Computed values

* Fe2Ni3 [I4/mmm]: GGA-PBE lattice constant a 2.510 Å, lattice constant c 17.79 Å, density 8.530 g/cm³, mean distance to the nearest neighbour 2.509 Å
* Ba2TiTaO6 [P4/mmm, tetragonal], (001)-plane biaxial strain: +2%, cell clamped out of plane: GGA-PBE density of states within about 0.2 eV of the Fermi level 0.260 states/eV per atom, spin polarisation near the Fermi level 16.54 %, largest spin moment on one atom 0.259 μB, energy relative to the unstrained cell 12.16 meV/atom, mean in-plane stress, positive in tension 7.215 GPa